DFT results

crystal & case & theory & remark & initial-state ΔBE(O 1s) vs. the O mean in the defect-free film [eV] & initial-state ΔBE(O 1s) vs. the same atom without the defect [eV] \\
\hline
a-InGaZnO4 model prepared by cooling at 270 K/ps & O atom (bonded to 2 In and 2 Zn; 2.96 Å from the defect) at interstitial H (charge +1; as a hydroxyl; nearest metals Zn at 2.4 Å, Zn at 2.5 Å, Zn at 2.6 Å, Ga at 2.6 Å and In at 2.6 Å) & r²SCAN & not checked against measurements; a learned potential made the glass; without the cell's charged background, about 0.2 eV higher per unit of positive charge; with the core hole its sign may differ & -0.12 & 0.15 \\